Calculated properties

At the r²SCAN level, N(O) in rutile stannic oxide in P4₂/mnm, No. 136 (total spin moment of 2 μB in the +3 charge state and 1 μB in the +2 charge state) (remark: it has rearranged away from the named sites; one charge is never the lowest (negative U); one charge would lose its carrier to a band) shows a configuration-coordinate difference ΔQ between the q = +3 and q = +2 equilibrium geometries of 3.16 amu^½ Å and a max. atomic displacement, +3/+2 of 0.30 Å.

According to r²SCAN, F(C) in 3C-silicon carbide in F4̄3m, No. 216 (total spin moment of 1 μB in the +2 charge state and 0 μB in the +1 charge state) has a configuration-coordinate difference ΔQ between the q = +2 and q = +1 equilibrium geometries of 4.27 amu^½ Å and a max. atomic displacement, +2/+1 of 0.70 Å.